DFT results

Within r²SCAN+rVV10, Ba-substituted perovskite SrTiO3 (1 Ba on Sr sites per 4 formula units) (stress-free) (remark: not checked against measurements; a lower form of the perovskite cell exists) is found to have an excess energy over a mechanical mixture of 0.75 perovskite SrTiO3 and 0.25 perovskite BaTiO3 of 23.3 meV per formula unit.

a SrTiO3/BaTiO3 superlattice (perovskite structure, (001) orientation) (3 and 1 cation planes in turn, stress-free) was studied in HSE06 on r²SCAN+rVV10 geometries (remark: not checked against measurements), where its excess energy over a mechanical mixture of 0.75 perovskite SrTiO3 and 0.25 perovskite BaTiO3 equals 14.6 meV per formula unit.